DFT results

- PbSnSTe [P21/m]: HSE06 calculated E$_g$ 0.8 eV
- Hg3S2Te [Cc]: HSEsol calculated E$_g$ 0.0 eV
- AgPd$_6$Mn$_2$ [C2/m]: r²SCAN (remark: not the ground state) calculated E$_g$ 0.0 eV
- GaS [Amm2]: DD-r²SCANH calculated E$_g$ 2.7 eV [experimental value: GaS (phase not stated): band gap 2.5 eV (indirect, bulk)]
- CuMo [P4/mmm]: r²SCAN+rVV10 calculated E$_g$ 0.0 eV
- CoIr$_3$(100) surface [Imm2], 6.7 Å thick film: HSE06 calculated E$_g$ 0.0 eV
- ordered NaGa$_{0.5}$Al$_{0.5}$O$_2$ [I$\bar{4}$]: CAM-B3LYP calculated E$_g$ 8.4 eV
- ordered MoS$_{1.4}$Se$_{0.2}$Te$_{0.4}$ [Cm], 2D slab, 2L: SOGGA calculated E$_g$ 1.1 eV